DFT results

Compound; Method; Remark; 0 K thermochemical threshold energy [eV]
the gas-phase dissociative ionization e⁻ + RuI2(CO)3 → RuI(CO)3 + I⁺ + 2 e⁻; ωB97M-V//ωB97X-D3(BJ); "not checked against measurements; includes a large, rough spin-orbit shift"; 12.17
gas-phase dissociative electron attachment e⁻ + AlHPh → AlPh⁻ + H; PBE0-D3(BJ)//ωB97X-D3(BJ); not checked against measurements; 1.59
gas-phase dissociative ionization e⁻ + Si(OEt)4 → Si(OEt)3 + OEt⁺ (rearranged) + 2 e⁻; PBE0-D3(BJ)//ωB97X-D3(BJ); not checked against measurements; 11.42
gas-phase dissociative ionization e⁻ + BMe2(OSiH3) → BMe(OSiH3)⁺ + CH3 + 2 e⁻; PBE0-D3(BJ)//ωB97X-D3(BJ); not checked against measurements; 9.85
gas-phase dissociative electron attachment e⁻ + Ru(allyl)I(CO)2 → RuI(CO)2⁻ + allyl; PBE0-D3(BJ)//ωB97X-D3(BJ); not checked against measurements; -0.29
dissociative attachment process e + ZrCl3(NH2) → Cl⁻ + ZrCl2(NH2) in the gas phase; ωB97M-V//ωB97X-D3(BJ); not checked against measurements; 1.36
gas-phase reaction e + SBr2 → SBr + Br⁺ + 2e; PBE0-D3(BJ)//ωB97X-D3(BJ); not checked against measurements; 13.85
the gas-phase dissociative electron attachment e⁻ + VS → V + S⁻; CCSD(T)//ωB97X-D3(BJ); "not checked against measurements; some of this molecule's thresholds have a large triples correction; a ground state's spin is unsure"; 2.32
gas-phase dissociative electron attachment e⁻ + SnMe3(NCO) → SnMe3 + NCO⁻; r²SCAN-D4//ωB97X-D3(BJ); not checked against measurements; 0.67
gas-phase ion-pair formation e⁻ + SiF2(OMe) → SiF(OMe)⁺ + F⁻ + e⁻; CCSD(T)//ωB97X-D3(BJ); not checked against measurements; 10.68
ionizing electron–Ni(CO)2(OH2) collision in the gas phase that yields the Ni(CO)2 cation, a neutral H2O fragment and 2 free electrons; r²SCAN-D4//ωB97X-D3(BJ); "not checked against measurements; the double hybrid and the other functionals disagree"; 9.00
the gas-phase dissociative electron attachment e⁻ + InH3(PMe3) → InH2(PMe3) + H⁻; r²SCAN-D4//ωB97X-D3(BJ); not checked against measurements; 2.32